{"formula": "AlIn3As2P2", "sg": "Pmm2, No. 25", "xc": "AM05", "energy of mixing from In3AlP4 and In3AlAs4 in the Pmm2 structure [meV/atom]": 5.106}
{"formula": "WRu5", "sg": "P-62m", "xc": "PET-OMAD-S (machine-learned potential)", "elastic constant C44 [GPa]": 146.4, "Poisson's ratio (Hill average)": 0.289, "longitudinal speed of sound in a polycrystal [km/s]": 6.163, "transverse speed of sound in a polycrystal [km/s]": 3.356, "elastic Debye temperature [K]": 465.9}
{"formula": "Ti4CP2N", "sg": "P-3m1", "xc": "mBEEF", "density of states within about 0.2 eV of the Fermi level [states/eV per atom]": 0.414}
{"formula": "Ag2B2TeS2Se", "sg": "C2", "case": "+2.4% biaxial strain in the (001) plane", "xc": "r²SCAN", "lattice constant a [Å]": 10.54, "lattice constant b [Å]": 5.600, "lattice constant c [Å]": 6.058, "density [g/cm³]": 5.551, "mean distance to the nearest neighbour [Å]": 2.173, "shortest distance from S to its first shell of neighbours [Å]": 1.936}
{"formula": "CaSbN", "sg": "P21/m, No. 11", "xc": "PET-OMAD-S (machine-learned potential)", "lowest optical phonon at the zone centre (negative if imaginary) [cm⁻¹]": 77.38}
{"formula": "LaYCu2Al6", "sg": "Amm2", "case": "on the lattice of LaYCu2In6", "xc": "r²SCAN+SOC", "density of states within about 0.2 eV of the Fermi level [states/eV per atom]": 0.280}
{"formula": "Lu3C2", "sg": "P-3m1, No. 164", "xc": "GGA-PBEsol", "volume [Å³/atom]": 18.2}
{"formula": "In5N4", "sg": "R-3m, No. 166", "xc": "rVV10", "volume [Å³/atom]": 15.0}
{"formula": "RbLiBr2", "sg": "Immm", "case": "at 6 GPa", "xc": "r²SCAN", "remark": "without LO-TO splitting", "highest zone-center phonon frequency [cm-1]": 468}
{"formula": "r-BN", "sg": "R3m, No. 160", "case": "ε_[11-20] = +3%, uniaxial", "xc": "HSE06+BSE", "binding energy of the lowest direct exciton [eV]": 0.807, "energy of the lowest bright exciton [eV]": 5.096, "refractive index at 589 nm with excitons": 2.221, "expt.": "unstrained BN (cubic (zincblende), F-43m): refractive index = 2.117 (at 589 nm, 300 K); unstrained BN (hexagonal, P63/mmc): exciton binding energy = 130 meV"}
{"formula": "KRb2Br3", "sg": "P-3m1, No. 164", "xc": "HSE", "theoretical smallest direct gap [eV]": 5.426}
{"formula": "SnZnCs2Te4", "sg": "I-42m, No. 121", "xc": "GGA-PBEsol", "remark": "without LO-TO splitting", "highest zone-center phonon frequency [cm-1]": 196}
{"formula": "SnHfO4", "sg": "I-4m2, No. 119", "case": "(110) biaxial strain, ε = -0.8%", "xc": "GGA-PBEsol", "energy relative to the unstrained cell [meV/atom]": 1.106, "mean in-plane stress, positive in tension [GPa]": -1.432}
{"formula": "Nb4CN", "sg": "P-3m1", "xc": "GGA-PBEsol", "elastic constant C33 [GPa]": 428.3, "elastic constant C44 [GPa]": 92.90, "Drude plasma energy (mean over directions) [eV]": 4.648, "Drude plasma energy (in the basal plane) [eV]": 4.518, "Drude plasma energy (along c) [eV]": 4.897, "resistivity times mean free path, ρλ (mean over directions) [10⁻¹⁶ Ω m²]": 11.98}
{"formula": "Cd2Zr3O8", "sg": "C2/m", "case": "-2.4% uniaxial strain along [001]", "xc": "LDA (VWN)", "theoretical band gap [eV]": 3.16}
{"formula": "TlNa2CsCl4", "sg": "P2/m, No. 10", "xc": "AK13", "theoretical band gap [eV]": 5.39}
{"formula": "WSnS2Se2", "sg": "Cm, No. 8", "xc": "r²SCAN+SOC", "density of states within about 0.2 eV of the Fermi level [states/eV per atom]": 0.322}
{"formula": "NiCo2Ge2", "sg": "R3m, No. 160", "case": "at 12 GPa", "xc": "HSE", "theoretical band gap [eV]": 0.00}
{"formula": "Al4PAs2Sb", "sg": "P-4m2, No. 115", "xc": "r²SCAN-L", "formation energy [eV/atom]": -0.52}
{"formula": "Ru3Pt2Ni", "sg": "P4/mmm", "xc": "WC", "theoretical band gap [eV]": 0.00}
{"formula": "ZrPt2S2Se4", "sg": "C2/m", "xc": "r²SCAN+rVV10", "theoretical smallest direct gap [eV]": 0.947}
{"formula": "La2NaCsO4", "sg": "P-6m2, No. 187", "xc": "GGA-PBEsol", "remark": "doubtful: the cell is unstable against strain in DFT", "elastic constant C11 [GPa]": 149.8, "elastic constant C12 [GPa]": 73.45, "elastic constant C13 [GPa]": 28.22, "elastic constant C33 [GPa]": 105.5, "elastic constant C44 [GPa]": -9.83}
{"formula": "Ru2TbB2", "sg": "I4/mmm, No. 139", "xc": "PBEsol+DMFT", "remark": "4f levels left out", "theoretical band gap [eV]": 0.00}
{"formula": "Cd2Pb2S3Te", "sg": "Pm, No. 6", "xc": "HSE", "volume [Å³/atom]": 30.6}